Crystal; Symmetry; System; Theory; Remark; Result
rhombohedral MoO₆Y₃; R3̄; -; SOGGA11; doubtful: the moment doesn't fit the electron count, so bands are partly filled on this k-mesh; largest on-site spin moment 0.320 Bohr magnetons
V2MoMn; F-43m; (110) surface, 8.3 Å film; DFT-HSE06; -; WF 4.76 eV
stannite copper zinc germanium sulfide; I4̄2m; Ru on the Cu site, 1 of 8 replaced; DFT-PBEsol; doubtful; substitution energy E_sub 2.36 eV
tetragonal Cr₅Rh; P4/mmm; (110) face, film 8.0 angstroms in thickness; DFT-PBEsol; doubtful; "mean density of states in a window of roughly ±0.2 eV centred on EF 1.143 states/eV per atom; spin polarization near EF 21.38 %; largest on-site spin moment 1.829 Bohr magnetons"
Y3AlN; Pm-3m; Sn substituting for Al, 1 in 8; optB88-vdW; doubtful: it includes the strain energy of another functional's geometry; substitution energy E_sub -0.62 eV
YCuS2; P212121; (001) surface, 18.5 Å film; DFT (LDA); -; valence band maximum below the vacuum level 5.68 eV
monoclinic AgSbSe₃; C2/m; neutral Sb vacancy, 30-atom simulation cell, with respect to the elemental phases; DFT-r2SCAN; -; formation enthalpy 1.76 eV
CaInVF6; P312; -; CAM-B3LYP; -; "calculated energy separation between the highest filled and lowest empty states 6.601 eV; largest on-site spin moment 1.656 Bohr magnetons"